r²SCAN+D4 gives a neutral Se monovacancy (site 2 of 2) in AsSeS in P1 (36-atom supercell, referenced to the pure elements) an E_form of 0.25 eV. PBEsol gives a neutral B interstitial defect in Sr2Rh5Zn5 in Pmmm (24-atom supercell, referenced to the pure elements) an E_form of 0.21 eV. PET-OMAD-S+D3(BJ) (machine-learned potential) predicts that a neutral Bi monovacancy in BiInTe3 in P-1 (30-atom supercell, referenced to the pure elements) has an E_form of 1.07 eV. HSE06 gives neutral Rh on the In site in Ir3RhIn4 in I4/mmm (32-atom supercell, referenced to the pure elements) (remark: doubtful: it includes the strain energy of another functional's geometry) an E_form of 1.35 eV. MACE-MPA-0 (machine-learned potential) gives a neutral Zn monovacancy (4-fold site) in Sr2Pd2Zn3 in C2/m (28-atom supercell, referenced to the pure elements) an E_form of 1.35 eV. optPBE-vdW predicts that a neutral Hf-on-Sn antisite in HfZrSn2S8 in C2/m (24-atom cell, from the pure elements) has an E_form of -3.93 eV. MACE-MPA-0 (machine-learned potential) predicts that a neutral Zn monovacancy (site 4 of 7) in HgZn7S8 in Cm (32-atom supercell, referenced to the pure elements) has an E_form of 3.45 eV. SevenNet-l3i5 (machine-learned potential) predicts that a neutral H interstitial in Fe9PtPdNi in Amm2 (24-atom cell, from the pure elements) has an E_form of 0.12 eV. HSE06 predicts that a neutral Ta monovacancy in TaWMo3N5 in P3m1 (40-atom supercell, referenced to the pure elements) (remark: doubtful: it includes the strain energy of another functional's geometry) has an E_form of 1.82 eV. r2SCAN predicts that neutral Sb on the As site (site 2 of 2) in Ga3Al4As2Sb5 in P1 (28-atom supercell, referenced to the pure elements) has an E_form of 0.52 eV. PBEsol predicts that a neutral Ir monovacancy in ZrTa2Ir2Ga2 in R-3m (28-atom supercell, referenced to the pure elements) has an E_form of 4.40 eV. rev-vdW-DF2 gives a neutral Se-on-Pb antisite (next to 2 S and 4 Te) in Pb5SSe2Te2 in Immm (30-atom cell, from the pure elements) (remark: doubtful: it includes the strain energy of another functional's geometry) an E_form of 1.56 eV. PBEsol predicts that neutral Pb on the Cd site (next to 6 Te) in Pb6Cd2SeTe7 in Pm (32-atom supercell, referenced to the pure elements) has an E_form of -0.16 eV. LDA gives a neutral Y vacancy in YZnGa2 in P4/mmm (32-atom cell, from the pure elements) (remark: doubtful: it includes the strain energy of another functional's geometry) an E_form of 3.68 eV. LDA predicts that a neutral As monovacancy (site 6 of 8) in In3AlAs4 in R3m (48-atom supercell, referenced to the pure elements) (remark: doubtful: it includes the strain energy of another functional's geometry) has an E_form of 2.54 eV. r²SCAN+rVV10 predicts that a neutral In monovacancy (site 2 of 2) in Sc2In3GaN6 in C2/m (36-atom supercell, referenced to the pure elements) has an E_form of 4.51 eV. r2SCAN gives the neutral Ag self-interstitial in AgSn2InTe4 in P2/m (32-atom supercell, referenced to the pure elements) an E_form of 1.05 eV. r2SCAN gives a neutral Pd monovacancy in ZrPd2 in I4/mmm (Pd-rich limit, 27-atom supercell) (remark: doubtful: it includes the strain energy of another functional's geometry) an E_form of 1.85 eV. PBEsol predicts that neutral Sc on the Ti site in Sr4ScTi3O12 in Im-3m (40-atom supercell, referenced to the pure elements) has an E_form of 2.24 eV. r²SCAN+D4 gives neutral Ga on the As site (next to 1 Al and 3 Ga) in Ga3AlAs2Sb2 in P1 (32-atom supercell, referenced to the pure elements) (remark: doubtful: it includes the strain energy of another functional's geometry) an E_form of 2.00 eV. r2SCAN predicts that a neutral Zr vacancy (16-fold site) in Zr4SiC2 in P21/m (28-atom cell, from the pure elements) has an E_form of 4.26 eV. HSE06 gives a neutral Si monovacancy in K2SiAs2 in Ibam (30-atom supercell, referenced to the pure elements) (remark: doubtful: it includes the strain energy of another functional's geometry) an E_form of 2.95 eV. r²SCAN+D3(BJ) gives neutral Se on the Te site (site 1 of 2) in Pt3SSe3Te2 in Cm (27-atom supercell, referenced to the pure elements) an E_form of 0.00 eV. PBEsol predicts that neutral Na on the Rb site in Rb2NaZrOF5 in I4mm (30-atom supercell, referenced to the pure elements) has an E_form of 0.56 eV. optB88-vdW gives a neutral Zr monovacancy (13-fold site) in Zr6RhAs2 in P31m (27-atom supercell, referenced to the pure elements) (remark: doubtful: it includes the strain energy of another functional's geometry) an E_form of 2.67 eV. PBEsol predicts that a neutral W monovacancy (site 1 of 3) in VW3Se8 in Pmm2 (24-atom supercell, referenced to the pure elements) (remark: doubtful: it includes the strain energy of another functional's geometry) has an E_form of 3.52 eV. r2SCAN gives the neutral Ca self-interstitial in Ca4Sn3GeN8 in R-3m (32-atom supercell, referenced to the pure elements) (remark: doubtful) an E_form of 5.51 eV. mBEEF predicts that neutral Y on the Ir site in Y2IrRh in P4/mmm (32-atom supercell, referenced to the pure elements) (remark: doubtful: it includes the strain energy of another functional's geometry) has an E_form of 2.57 eV. SG4 gives a neutral Y monovacancy in Mg2Y2Cu in C2/c (30-atom supercell, referenced to the pure elements) (remark: doubtful: it includes the strain energy of another functional's geometry) an E_form of 1.96 eV. HSE06 gives a neutral In vacancy (next to 2 In and 10 Ti) in Ti5In3 in Cmmm (32-atom cell, In-rich) (remark: doubtful: it includes the strain energy of another functional's geometry) an E_form of 3.19 eV. HSE06 gives neutral Ag on the Zn site in MgAg3ZnGa in P21/m (36-atom supercell, referenced to the pure elements) (remark: doubtful: it includes the strain energy of another functional's geometry) an E_form of 0.03 eV. r²SCAN+rVV10 predicts that the neutral Zn self-interstitial in Sc3Co2Zn3 in P-62m (24-atom supercell, referenced to the pure elements) has an E_form of -0.12 eV.